First-principles data

With DFT (PBEsol), we obtain for ordered Mg0.5Zn0.5O (P-4m2) (at 5 GPa) a volume per atom of 11.4 Å^3/atom. Calculations on GaAlAsSb (Pmm2) with PET-MAD-S 1.6 (machine-learned potential) yield a volume per atom of 25.9 Å^3/atom. With PET-OMat-S (machine-learned potential), we obtain for MgCd2ZnTe4 (Pmmm) (at 3 GPa) a volume per atom of 25.8 Å^3/atom. With DFT (PBE), we obtain for ordered Sc0.75In0.25N (P-43m) a volume per atom of 15.0 Å^3/atom.